Simulation summary

- black dioptase (CuSiO3): r2SCAN meta-GGA effective mass of conduction electrons within the a–b plane 24 mₑ, electron effective mass along [001] 22 mₑ
- Ni7Rh in Fm-3m: r2SCAN meta-GGA elastic constant C11 311 GPa, elastic constant C12 174 GPa, elastic constant C44 143 GPa
- BaFe(CO3)2 in P-1: r²SCAN+U shear modulus μ 24.6 GPa, tensile modulus 66.4 GPa, Poisson's ratio (μ) 0.35, mass density 4.12 g/cm3, B 63.7 GPa, universal anisotropy index (5G_V/G_R + K_V/K_R − 6) 3.6
- PdPtGe2 in P21/m: r2SCAN meta-GGA D(E_F) 0.26 per eV per atom
- Cs3AuBrF in P21/m: r²SCAN+rVV10 V/N 45 A^3/atom
- Sr2PdIn2 in C2/m: r2SCAN meta-GGA product of resistivity and electron mean free path along the least favourable axis 62.8 ×10⁻¹⁶ Ω m²
- Sc3PtCu2In3 in P-62m: r2SCAN meta-GGA product of resistivity and electron mean free path along the least favourable axis 36.6 ×10⁻¹⁶ Ω m²
- La2MgPd4P3 in P-4m2: r2SCAN meta-GGA bare intraband plasma frequency ħω_p 2.86 eV, minimum unscreened plasma energy over polarizations 2.46 eV, lowest bulk plasmon energy 14.45 eV, solar absorptance of an opaque sample 52 %, luminous transmittance of a 10 nm thick film 34 %, hyperbolic spectral bandwidth Δ(ħω) 0.00 eV
- C16H14N2O3S2 in P-1: HSE06 hybrid DFT computed minimum direct band gap 3.57 eV, bandgap calculated with spin–orbit coupling (SOC) 3.51 eV
- KEuMnO3 in Cmcm: r²SCAN+U V/N 18 A^3/atom
- Cs2RbInO3 in C2/m: r²SCAN+rVV10 hole mass 14° off [10−1] 4.1 mₑ, hole effective mass along b 5.4 mₑ, hole mass 16° off [101] 9.4 mₑ
- FrVOCl4 in C2: HSE06 hybrid DFT computed VBM–CBM gap 2.5 eV
- Ra2CuPoO6 in I4/mmm: r²SCAN+U size of the spin moment per copper atom with spin-orbit interaction included 0.65 Bohr magnetons
- LiTl2NpSe4 in P2/m: r²SCAN+rVV10 shifted to the HSE06 gap computed optical absorption onset relative to E_g 0.27 eV, threshold energy for direct absorption of 10 per micrometer 1.02 eV, direct contribution to the absorption coefficient at 589 nm 20 per μm, theoretical maximum power conversion efficiency of a 0.5 μm thick solar cell from direct absorption 8.8 %
- Bi2Cu(SeO3)4 in P21/c: r²SCAN+U V/N 15 A^3/atom
- Ho2NiB4O10 in P21/c: HSE06 hybrid DFT (remark: 4f levels left out) computed VBM–CBM gap 5.3 eV